{"formula": "InGaZnO₄ in the amorphous state", "case": "In atom (bonded to 5 O at 2.10 to 2.17 Å), pristine, quenched model 6", "xc": "DFT-r2SCAN", "remark": "such values missed their lab check, which had only other elements; a learned potential made the glass; the sign means little, as η is near 1", "C_Q(¹¹⁵In) [MHz]": -109, "asymmetry parameter η of the electric field gradient tensor": 0.98}